HISS gives a substitutional silicon impurity at the magnesium site in spinel Mg₂VO₄ (1 of 8 replaced) a total spin moment per cell of 6 Bohr magnetons and a largest atomic spin magnetic moment of 1.590 Bohr magnetons.